DFT results

Within HSE06, Na3PSe3S (space group R3m) is found to have a calculated bandgap energy of 2.28 eV.

ZrSe3 (space group P21/m, #11) ((001) biaxial strain, ε_∥ = +3%, ε_⊥ = 0) was studied in r2SCAN+D3(BJ), where its strain energy equals 16.68 meV atom⁻¹ and its average in-plane stress (tensile positive) equals 3.474 GPa.